{"compound": "a free-standing (111) film of 5 cation layers cut from rhombohedral (R3) HfO2", "system": "indexed on a 5.1 × 5.1 × 5.1 Å cell, with 1 × (F⁻ added on the positive face and O replaced by F on the negative face) per 44 Å² cell", "method": "r2SCAN on r2SCAN+rVV10 geometries", "remark": "not checked against measurements; it may have no barrier to the lower form; rough, as the bare film leaves this phase; only metastable", "reaction energy per pair of surface charges added to the bare film, consuming HF and releasing H2O (negative = favorable) [eV]": -2.431}
{"compound": "freestanding (011)-oriented Hf0.5Zr0.5O2 thin film 12 cation layers thick, cut from the ferroelectric orthorhombic Pca2_1 phase", "system": "polar axis c, Hf and Zr in alternate planes, with 1 × (OH⁻ added on the positive face and H⁺ added on the negative face) per 37 Å² cell", "method": "LDA on r2SCAN+rVV10 geometries", "remark": "not checked against measurements; rough, as the bare film leaves this phase", "H2O adsorption energy per pair of charges placed on the faces, relative to the clean slab (negative if exothermic) [eV]": -1.899}
{"compound": "freestanding (011)-oriented ZrO2 thin film 4 cation layers thick, cut from the ferroelectric orthorhombic Pca2_1 phase", "system": "polar axis c, 1×2 cell, with 1 × (O²⁻ added on the positive face and O²⁻ taken off on the negative face) per 76 Å² cell, faces named by its polarization as cut", "method": "HSE06 on r2SCAN+rVV10 geometries", "remark": "not checked against measurements; the film left that phase as it relaxed, and what it became depends on the search; rough, as the bare film leaves this phase", "total-energy difference from the pristine slab per charge pair introduced at the surfaces (negative = stabilizing) [eV]": 2.205}